Calculated properties

With r2SCAN-D4/SMD//B3LYP-D4, we obtain for the aqueous cleavage of the Ge-H bond of GeH(GeH3)2-H (a cluster model of germanium) by two HF (explicit solvation by 3 extra waters, 1 molar etchant in preassociated form, direct channel, not via an adduct) (remark: this method missed its lab check) a free energy of the pre-reaction complex with respect to the isolated reactants at 25 °C of 29.8 kJ/mol, a Gibbs energy of activation Δ‡G from separated reactants (germanium–fluorine bond formation, germanium–hydrogen bond cleavage and 4 hydrogen transfers, T = 25 °C) of 125.3 kJ/mol and a Gibbs free energy change from the separated reactants to the product complex at 25 °C of 25.6 kJ/mol.
Calculations on a C atom (bonded to 3 H and Al; one of 3 alike) of intact adsorbed AlMe3 on TiN(111) with a complete O monolayer at the would-be N positions and 1/3 ML of H bound to O (adsorbed at a surface density of 1.08 × 10¹⁴ per cm²) with PBEsol ΔSCF on r2SCAN+rVV10 geometries (remark: its lab check passed, but had no case like this; an idealized termination; the hole is probably overscreened in this small cell) yield a C 1s binding energy (referenced to the Fermi level, calibrated to one measured line) of 283.64 eV.
With rev-vdW-DF2, we obtain for SiH3Br on the Si-terminated C49-TiSi2(021) surface (a < c < b) (remark: this method missed its lab check; some starts fell apart, so it may be short-lived) a chemisorption or physisorption energy (negative if bound) of -0.34 eV and a formation energy relative to SiH4(g), HBr(g) and H2(g) of -1.08 eV.
With r2SCAN with HSE06 band edges, we obtain for interstitial Zn in alpha-Si3N4 in P31c (remark: a lower state may be missing; the guest may have taken a host atom's site; a further charge may be stable; the carriers may be the host's own; a charge may not be stable) a minimum stable charge state of -4 e.
Calculations on InP (F-43m) with Te on 3.12% of the P sites (6.1×10²⁰ cm⁻³) (periodic array of neutral dopants, at the undoped r2SCAN+rVV10 lattice, no spin-orbit coupling) with TASK on r2SCAN geometries (remark: not checked against measurements) yield a band velocity at the Fermi surface normalized to the undoped band's (corrected for the dopant array's band folding) of 1, a band-unfolding weight on the Fermi surface of 99 %, a contribution of tellurium orbitals to the band on the Fermi surface (FS) of 1.6 % and a fraction of the band on the replaced host atom prior to doping, at the Fermi surface of 1.4 %.
With r2SCAN ΔSCF on r2SCAN+rVV10 geometries, we obtain for a surface Zn atom (bonded to 3 O, and to As of the adsorbate; 1.6 Å below the adsorbate-free surface's top heavy atom) beside intact adsorbed AsH3 on clean surface of InGaZnO4 in the amorphous phase (adsorbed at a surface density of 0.86 × 10¹⁴ per cm²) (remark: its lab check passed, but had no case like this; one small patch, and a learned potential made the glass) a XPS chemical shift of Zn 2p3/2 from the substrate component of 0.53 eV, a Zn 2p3/2 BE shift from the substrate line (initial-state part only) of 0.67 eV and a relaxation contribution to the Zn 2p3/2 chemical shift with respect to the substrate peak of -0.14 eV.
Calculations on the aqueous oxidation of the Ge-H bond of GeH(GeH3)2-H (a cluster model of germanium) by HO2⁻ (4 further explicit waters, etchant at 1 mol/L, one-step oxidation) with ωB97M-V/C-PCM//B3LYP-D4 (remark: this method missed its lab check; the change with temperature is unreliable; B3LYP-D4 and ωB97M-V disagree, so the saddle may be misplaced; probably too high, as this functional overestimates saddles with a long O-O bond; ωB97M-V's barriers for Ge and SiGe are far above those from measured etch rates) yield a log₁₀(k_TST/s⁻¹) per bond (80 °C, [etchant] = 1 M) of -9.7.
Calculations on an O atom (neighbours Zn at 1.96 Å (which has 4 O), In at 2.12 Å (4 O), In at 2.19 Å (6 O), In at 2.56 Å (6 O); 2.78 Å from the defect) at an O vacancy holding one H (charge +1; as H on metal; the missing O was bonded to 3 In; nearest metals In at 1.8 Å, In at 2.1 Å, In at 3.5 Å, In at 3.6 Å and In at 3.6 Å) in amorphous In-Zn oxide (In:Zn = 2:1) with HSE06 ΔSCF on r2SCAN geometries (remark: not checked against measurements; a learned potential made the glass; includes a lasting rearrangement of the glass; without the cell's charged background, about 0.2 eV higher per unit of positive charge) yield an O 1s binding energy relative to the average for oxygen in the defect-free film of -0.06 eV.
Calculations on rock salt AlN with Zn on 16.7% of the cation sites and Ta on 8.33% of the cation sites (stress-free, one quasi-random Al36Zn8Ta4N48 cell) with r2SCAN+rVV10 yield a V per cation of 17.65 Å^3.
Calculations on a free-standing (100) film of 6 cation layers cut from brookite (Pbca) TiO2 (indexed on a 9.2 × 5.4 × 5.1 Å cell, with 1 H2O taken up on each face per 28 Å² cell) with r2SCAN+rVV10 (remark: not checked against measurements; sensitive to the arrangement of H; the k-mesh can miss a band edge) yield an electron affinity (EA) based on the bulk conduction band edge, averaged over the top and bottom surfaces of 4.72 eV.
Calculations on gaseous Re(OMe) (name: methoxorhenium) with ωB97X-D3(BJ) yield a Re Hirshfeld charge of 0.14 e, a net Hirshfeld charge on the methoxide ligand of -0.14 e, an integrated spin density on the Re atom (Hirshfeld partitioning) of 3.80 and a Hirshfeld spin pop. on OMe of 0.20.
Calculations on a substitutional fluorine impurity (F_O) in an amorphous oxide of In and Zn in the atomic ratio 1:3 (averaged over sites) with DD-PBE0 (remark: a learned potential made the glass; not checked against measurements; some sites trap no further electrons; some of its traps are shallow in r2SCAN, and may ionise in a larger cell) yield a (1+/1-) defect level below the bottom of the conduction band of -0.90 eV.
Calculations on the reaction CCHCCHCH(C)O* + O* → CCHCCCH(C)O* + OH* on the Ru(10-15) surface with RPBE//rev-vdW-DF2 (remark: not checked against measurements) yield a ΔE_rxn (species adsorbed separately) of 0.63 eV.
With PBEsol, we obtain for the band of the antisymmetric C-H stretch of CH3 bonded to Si (6 modes per cell) at the reacting site after the step C-H* + SiMe3(NMe2) → C-SiMe3* + HNMe2 on diamond(111), with one H on each top C atom (0.9 nm² cell) (remark: the product may have lower forms) a mean internuclear distance r of the bonds taking part in the stretch of 1.104 angstrom.
With DD-r2SCAN, we obtain for Ga-site Ru in hexagonal GaN (spin-polarized, total moment 1 μB at charge state +2 and 0 μB at charge state +1) (remark: such values missed their lab check) a Franck–Condon energy E_FC in final charge state +2, from the ground-state geometry of initial charge state +1 of 0.47 eV, a Huang–Rhys factor S for relaxation in charge state +2 from the geometry of charge state +1 of 8.2, an effective phonon energy at charge +2, +2/+1 configuration coordinate of 50 meV, a Franck–Condon energy E_FC in final charge state +1, from the ground-state geometry of initial charge state +2 of 0.49 eV, a Huang–Rhys factor S for relaxation in charge state +1 from the geometry of charge state +2 of 8.4 and an effective phonon energy at charge +1, +2/+1 configuration coordinate of 51 meV.
Calculations on tetragonal Pt2Si with LAK (remark: not checked against measurements) yield a total Fermi surface area, summed over both spins of 28.1 Å⁻², a ⟨v_F⟩ of 12.4 ×10⁵ m/s and a g(E_F), electronic density of states per atom at the Fermi level of 0.230 states/(eV atom).
With HSE06-D3(BJ)//r2SCAN+rVV10, we obtain for the reaction Hf(CH3COO)2* + 2 F* → Hf vacancy + HfF2(CH3COO)2(g) at a top Hf atom (originally bonded to already come out onto the surface, 6.3 Å from its site, and has 6 F) on fluorinated (-111)-oriented slab of monoclinic HfO2 with 18.3 × 10¹⁴ fluorine atoms per cm² (1.31 nm² cell of a rebuilt version of the surface) (remark: not checked against measurements; crowded by its periodic images; the surface has many rebuilt forms, and lower ones may exist; the surface is metastable, as it has a lower form) an energy to desorb the etch product of 3.62 eV.
With r2SCAN ΔSCF on r2SCAN+rVV10 geometries, we obtain for a surface In atom (bonded to 5 O, and to O of the adsorbate; 1.3 Å below the adsorbate-free surface's top heavy atom; one of 2 alike) beside the adsorbed product of the step MoO2Cl2 → MoO2Cl* + Cl* on uncovered (111) face of In2O3 in its bixbyite form (adsorbed at a surface density of 0.56 × 10¹⁴ per cm²) (remark: its lab check passed, but had no case like this; the product may have lower forms) a XPS chemical shift of In 3d5/2 from the substrate component of 0.08 eV, an In 3d5/2 BE shift from the substrate line (initial-state part only) of -0.01 eV and a relaxation contribution to the In 3d5/2 chemical shift with respect to the substrate peak of 0.09 eV.
With r2SCAN-D4/SMD//B3LYP-D4, we obtain for the aqueous cleavage of the Ge-H bond of Ge(GeH3)(OH)2-H (a cluster model of germanium) by HF (3 further explicit waters, etchant at 1 mol/L, associative path) (remark: this method missed its lab check; ωB97M-V's barriers for Ge and SiGe are far above those from measured etch rates) a largest free energy barrier at 25 °C measured from the reactants or any preceding minimum of 93.1 kJ/mol and a log₁₀(k_TST/s⁻¹) per bond (25 °C, [etchant] = 1 M) of -3.5.
With HSE06 on r2SCAN geometries, we obtain for an O atom (bonded to 1 In, 2 Ga and 1 Zn; 2.93 Å from the defect) at an O vacancy (charge 0; the missing O was bonded to 1 In, 1 Ga and 1 Zn; nearest metals Ga at 1.4 Å, Zn at 1.6 Å, In at 2.4 Å, Ga at 3.1 Å and In at 3.4 Å) in amorphous mixed oxide of indium, gallium and zinc in the atomic proportions 1:3:2 (remark: such values missed their lab check; a learned potential made the glass) a NQCC C_Q for ¹⁷O of 3.23 MHz.
With r2SCAN+rVV10, we obtain for the band of the rock of CH3 bonded to C (mixed with the C-C stretch of CH2 bonded to C and Si; skeletal bend at Si bonded to C and three O; the lower in wavenumber of 2 such; one mode per cell) at the reacting site after the step O-H* + Si(nPr)(OMe)3 → O-Si(nPr)(OMe)2* + MeOH on amorphous SiO2 with a surface OH density of 4.1 nm⁻² (slab model with a cell area of 1.5 nm²) (remark: such values missed their lab check in r2SCAN+rVV10; one small patch, and a learned potential made the glass; the product may have lower forms) a harmonic frequency ω of 911 cm^-1 and a harmonic wavenumber after deuteration (H → D) of 721 cm^-1.
With r2SCAN+rVV10, we obtain for a free-standing (111) film of 2 cation layers cut from polar orthorhombic (Pca21) ZrO2 (polar axis c, bare) (remark: not checked against measurements) a total energy of the corresponding bulk phase relative to the bulk m-phase (P21/c) of 34.8 meV per cation and a vacuum level of the positively polarized surface relative to the negatively polarized surface of -0.35 eV.
Calculations on Ga–As hydrolysis (cluster: Ga(OH)2(H2O)-AsH2, model for: GaAs, reagent and solvent: water) (hydrolytic cleavage in neat water with 6 additional explicit waters) with ωB97M-V/SMD//B3LYP-D4 (remark: this method missed its lab check; the metal has fewer neighbors than in many solids, so may react far more easily than its film; the metal may hold too few waters; ωB97M-V's barriers on metals are below measured ones) yield an in vacuo electronic energy contribution to the free energy of activation at 25 °C of 116.9 kJ/mol, a continuum solvation contribution to the Gibbs energy of activation at 25 °C of -25.3 kJ/mol, a zero-point component ΔE_ZPE of the Gibbs activation energy at 25 °C of -14.9 kJ/mol, a thermal enthalpy part of the Gibbs energy barrier at 25 °C of -0.7 kJ/mol and a −TΔ‡S (25 °C) of 2.5 kJ/mol.
With LDA, we obtain for wurtzite AlN with Mg on 16.7% of the cation sites and Ta on 8.33% of the cation sites ((0001) film at -3% biaxial strain, one quasi-random Al36Mg8Ta4N48 cell, uniform polarization reversal through the layered hexagonal structure) (remark: not checked against measurements) a ferroelectric switching energy barrier of 536.3 meV per formula unit, an end-point energy difference of the switching path (final minus initial) at fixed dopant arrangement of 6.0 meV per formula unit and a half the switched polarization along c of 144.2 μC/cm².
With PBE0-D3(BJ)//ωB97X-D3(BJ), we obtain for the loss of Cl⁻ from SnCl3(NCO) on gas-phase electron attachment to leave neutral SnCl2(NCO) (remark: not checked against measurements) a thermodynamic threshold (T = 0 K) of -0.01 eV.
Calculations on the reaction MoCl5 → MoCl4* + Cl* on clean (0001) facet of Co (0.84 nm² periodic slab, gas held at 10 Pa) with transition-state theory on optB88-vdW//r2SCAN+rVV10 (remark: r2SCAN+rVV10 missed its lab check on sticking probabilities; an upper limit; no saddle was found) yield a log10 γ (γ = reaction probability per collision) at 250 °C of 0.0.
Calculations on non-polar orthorhombic (Pbcn) HfO2 with Ca on 3.12% of the cation sites, compensating vacancies on 1.56% of the O sites and uncompensated vacancies on 1.56% of the O sites (zero pressure, one Hf31CaO62 SQS) with PBEsol (remark: not checked against measurements) yield a total energy difference with respect to the polar Pca2_1 polymorph of 87.8 meV per formula unit.
Calculations on the dissociative (e,2e) ionization of gas-phase Ir(CO)(N2) to CO⁺ and neutral Ir(N2) with B2GP-PLYP-D3(BJ)//ωB97X-D3(BJ) (remark: not checked against measurements) yield a thermodynamic threshold (T = 0 K) of 17.04 eV.
Calculations on gaseous NbH2⁺ (quintet, rearranged, cation of: niobium dihydride) with ωB97X-D3(BJ) yield a minimum interatomic separation between Nb and H of 2.042 angstrom and a θ_H-Nb-H of 22 °.
Calculations on gaseous Zn(MeCp) (name: (methylcyclopentadienyl)zinc) with CCSD(T)//ωB97X-D3(BJ) (remark: not checked against measurements) yield an IE_v of 7.75 eV, an IE_ad of 7.37 eV, a vertical electron affinity EA_v of 1.25 eV, an adiabatic electron affinity (AEA) for forming the rearranged anion of 1.70 eV and an anion VDE (rearranged anion structure) of 2.78 eV.
Calculations on an O atom (bonded to 2 In and 2 Zn; 2.62 Å from the defect) at an O vacancy holding two H (charge 0; as two H on metals; the missing O was bonded to 3 In and 1 Zn; nearest metals Zn at 2.1 Å, In at 2.2 Å, In at 2.3 Å, In at 2.5 Å and Zn at 3.1 Å) in amorphous mixed oxide of indium, gallium and zinc in the atomic proportions 4:2:3 with LAK on r2SCAN geometries (remark: such values missed their lab check; a learned potential made the glass) yield a NQCC C_Q for ¹⁷O of 2.82 MHz.
Calculations on the etch step (*Ge)2(*SiH)Ge(OH) + H2O(g) + H2O(g) → (*Ge)2Ge(OH)2 + *SiH2 + H2O(g) (H2O breaking the Ge-Si dimer bond, with a second H2O as the proton's relay) on Si0.5Ge0.5(100)-(2×1) slab with every dimer atom bonded to a single H (in-plane supercell area: 1.22 nm2) with r2SCAN+rVV10 (remark: one random arrangement of the alloy; the saddle covers only part of the step) yield a ΔE_ZPE for the barrier measured from the adsorbed state of -0.15 eV and a zero-point energy correction to the transition-state energy, relative to the separated reactants of 0.05 eV.